Simulation summary

As dangling-bond defect (two As–Ga back bonds, one As–In) after F addition, in the interfacial region of Al2O3 on In0.5Ga0.5As(110), lower In0.5Ga0.5As (110) face against Al2O3, interface 2, 1.0 Å into In0.5Ga0.5As by r2SCAN meta-GGA (remark: one site in one model; one charge is only metastable; a lower structure may be missing; the passivant also bonds to other atoms; the passivant doesn't stay bonded at the defect; the defect moves or rebonds away from this site; the same calculation in HSE06 missed its lab check) -> (0/-2) charge transition level above the VBM of In0.5Ga0.5As -0.01 eV